Computed values

DFT (PBE) predicts that a (100) slab of AgHf2 (I4/mmm, tetragonal) (d_slab = 8.0 Å) has a near-Fermi-level density of states (DOS, window half-width ≈ 0.2 eV) of 1.010 states/eV per atom.